Calculated properties

Crystal  Case  Theory  Remark  Result
amorphous oxide of Ga and Zn in the atomic ratio 2:1  O atom (bonded to 3 Ga; 3.46 Å from the defect) at interstitial H (charge -1; as a hydroxyl; nearest metals Ga at 2.4 Å, Zn at 2.5 Å, Zn at 2.7 Å, Ga at 3.2 Å and Ga at 3.2 Å)  HSE06 on r2SCAN geometries  such values missed their lab check; a learned potential made the glass; metals trap two of the electrons  quadrupole coupling C_Q of ¹⁷O 5.41 MHz
amorphous In-Zn oxide (In:Zn = 1:5)  O atom (bonded to 1 In and 3 Zn; 2.90 Å from the defect) at an O vacancy holding one H (charge -1; as H on metal; the missing O was bonded to 4 Zn; nearest metals Zn at 1.9 Å, Zn at 1.9 Å, Zn at 2.0 Å, Zn at 2.5 Å and In at 3.0 Å)  HSE06 on r2SCAN geometries  such values missed their lab check; a learned potential made the glass; it may ionize in a larger cell; metals trap two of the electrons, and in HSE06 such forms are almost never as stable as charge +1  quadrupole coupling C_Q of ¹⁷O 3.46 MHz
amorphous oxide of Ga and Zn in the atomic ratio 5:1  O atom (bonded to 4 Ga; 3.01 Å from the defect) at an O vacancy (charge 0; the missing O was bonded to 3 Ga; nearest metals Ga at 1.6 Å, Ga at 1.7 Å, Ga at 2.1 Å, Zn at 2.8 Å and Ga at 3.0 Å)  HSE06 on r2SCAN geometries  such values missed their lab check; a learned potential made the glass  quadrupole coupling C_Q of ¹⁷O -1.99 MHz
amorphous In-Ga oxide (In:Ga = 1:5)  O atom (bonded to 1 In and 2 Ga; 2.92 Å from the defect) at interstitial H (charge -1; as H on metal; nearest metals Ga at 1.5 Å, Ga at 3.0 Å, Ga at 3.0 Å, Ga at 3.2 Å and Ga at 3.3 Å)  LAK on r2SCAN geometries  such values missed their lab check; a learned potential made the glass; usually not the lowest form at this charge  quadrupole coupling C_Q of ¹⁷O 4.23 MHz
amorphous In-Ga-Zn oxide (In:Ga:Zn = 1:3:6)  O atom (bonded to 2 Ga and 1 Zn; 3.56 Å from the defect) at an O vacancy (charge 0; the missing O was bonded to 1 In, 1 Ga and 2 Zn; nearest metals In at 1.6 Å, Ga at 1.9 Å, Zn at 2.1 Å, Zn at 2.1 Å and Zn at 3.5 Å)  LAK on r2SCAN geometries  such values missed their lab check; a learned potential made the glass  quadrupole coupling C_Q of ¹⁷O 3.88 MHz
amorphous In-Ga-Zn-O (In:Ga:Zn = 2:3:1)  O atom (bonded to 1 In and 2 Ga at 1.86 to 2.25 Å), defect-free, quenched sample 7  r2SCAN with semicore states  such values missed their lab check; a learned potential made the glass; the sign means little, as η is near 1  quadrupole coupling C_Q of ¹⁷O 4.36 MHz
amorphous In-Zn oxide (In:Zn = 5:1)  O atom (bonded to 3 In and 1 Zn at 2.08 to 2.17 Å), defect-free, quenched sample 4  r2SCAN with semicore states  such values missed their lab check; a learned potential made the glass  quadrupole coupling C_Q of ¹⁷O 2.76 MHz
amorphous In-Zn oxide (In:Zn = 2:1)  O atom (bonded to 2 In and 1 Zn; 3.35 Å from the defect) at interstitial H (charge +1; as a hydroxyl; nearest metals Zn at 2.4 Å, Zn at 2.5 Å, In at 2.6 Å, Zn at 2.6 Å and Zn at 3.0 Å)  LAK on r2SCAN geometries  such values missed their lab check; a learned potential made the glass  quadrupole coupling C_Q of ¹⁷O 4.29 MHz
amorphous In-Ga-Zn-O (In:Ga:Zn = 1:4:1)  O atom (bonded to 1 In and 2 Ga; 2.83 Å from the defect) (the lower in coupling of 2 such) at interstitial H (charge -1; as H on metal; nearest metals Ga at 1.6 Å, Zn at 2.7 Å, Ga at 3.1 Å, Ga at 3.2 Å and Zn at 3.3 Å)  HSE06 on r2SCAN geometries  such values missed their lab check; a learned potential made the glass; usually not the lowest form at this charge  quadrupole coupling C_Q of ¹⁷O 3.02 MHz
amorphous oxide of In and Ga in the atomic ratio 1:1  O atom (bonded to 2 In and 2 Ga; 3.23 Å from the defect) at interstitial H (charge -1; as H on metal; nearest metals Ga at 1.8 Å, In at 2.1 Å, In at 2.3 Å, In at 3.0 Å and Ga at 3.3 Å)  LAK on r2SCAN geometries  such values missed their lab check; a learned potential made the glass; usually not the lowest form at this charge  quadrupole coupling C_Q of ¹⁷O 2.35 MHz
amorphous In-Ga-Zn oxide (In:Ga:Zn = 4:1:1)  O atom (bonded to 3 In; 2.15 Å from the defect) at interstitial H (charge -1; as a hydroxyl; nearest metals In at 2.6 Å, In at 2.7 Å, In at 2.8 Å, Zn at 3.2 Å and In at 3.2 Å)  LAK on r2SCAN geometries  such values missed their lab check; a learned potential made the glass; it may ionize in a larger cell; metals trap two of the electrons, and in HSE06 such forms are almost never as stable as charge +1  quadrupole coupling C_Q of ¹⁷O 2.84 MHz
amorphous oxide of Ga and Zn in the atomic ratio 1:2  O atom (bonded to 1 Ga and 3 Zn; 2.46 Å from the defect) at an O vacancy (charge 0; the missing O was bonded to 1 Ga and 2 Zn; nearest metals Ga at 1.5 Å, Zn at 1.5 Å, Zn at 1.9 Å, Ga at 3.0 Å and Zn at 3.3 Å)  r²SCAN  such values missed their lab check; a learned potential made the glass  quadrupole coupling C_Q of ¹⁷O -2.98 MHz; field-gradient asymmetry η 0.64
amorphous oxide of In and Ga in the atomic ratio 2:1  O atom (neighbours Ga at 1.91 Å (which has 6 O), Ga at 1.98 Å (5 O), In at 2.05 Å (5 O), In at 2.55 Å (6 O); 2.38 Å from the defect) at an O vacancy holding one H (charge -1; as H on metal; the missing O was bonded to 2 In and 1 Ga; nearest metals Ga at 1.9 Å, In at 2.1 Å, In at 2.3 Å, In at 3.2 Å and Ga at 3.3 Å)  HSE06 on r2SCAN geometries  such values missed their lab check; a learned potential made the glass; metals trap two of the electrons, and in HSE06 such forms are almost never as stable as charge +1  quadrupole coupling C_Q of ¹⁷O 4.41 MHz; field-gradient asymmetry η 0.45
amorphous In-Ga-Zn-O (In:Ga:Zn = 1:1:4)  O atom (bonded to 1 Ga and 3 Zn; 2.84 Å from the defect) at an O vacancy with one H 2.1 Å away (charge -1; as H on metal; the missing O was bonded to 1 Ga and 2 Zn; the metals nearest to the vacant site are Ga at 1.5 Å, Zn at 1.6 Å, Zn at 1.9 Å, Ga at 3.3 Å and Zn at 3.4 Å)  LAK on r2SCAN geometries  such values missed their lab check; a learned potential made the glass; it may ionize in a larger cell; metals trap two of the electrons, and in HSE06 such forms are almost never as stable as charge +1  quadrupole coupling C_Q of ¹⁷O 1.74 MHz
amorphous oxide of Ga and Zn in the atomic ratio 1:5  O atom (bonded to 4 Zn at 1.86 to 2.06 Å), defect-free, quenched sample 4  r2SCAN with semicore states  such values missed their lab check; a learned potential made the glass  quadrupole coupling C_Q of ¹⁷O 2.12 MHz
amorphous In-Ga oxide (In:Ga = 1:2)  O atom (bonded to 3 In and 1 Ga; to 2 In and 1 Ga without the defect; 2.42 Å from the defect) at interstitial H (charge -1; as a hydroxyl; nearest metals Ga at 2.3 Å, Ga at 2.5 Å, In at 2.5 Å, Ga at 2.9 Å and In at 3.0 Å)  HSE06 on r2SCAN geometries  such values missed their lab check; a learned potential made the glass; metals trap two of the electrons, and in HSE06 such forms are almost never as stable as charge +1; includes a lasting rearrangement of the glass  quadrupole coupling C_Q of ¹⁷O -4.05 MHz